Simulation summary

[an independent-particle absorption spectrum (r2SCAN, shifted to HSE06's gap)] GeO16Te4Tl12 (I-43m, No. 217): computed optical absorption edge minus bandgap = 0.03 eV, birefringence at 589 nm = 0.000, refractive index at a wavelength of 589 nm = 2.36
[HSE06] YScO3 (Ibca): computed energy gap = 5.62 eV [experiment: YScO3 (amorphous): band gap 6.0 eV (film)]